Simulation summary

| formula | symmetry | functional | remark | LiHSe–NaHSe mixing energy (Cc endmembers as reference) [meV per atom] |
|---|---|---|---|---|
| NaLiH₂Se₂ | P1 | optB88-vdW | doubtful: it includes the strain energy of another functional's geometry | -3.369 |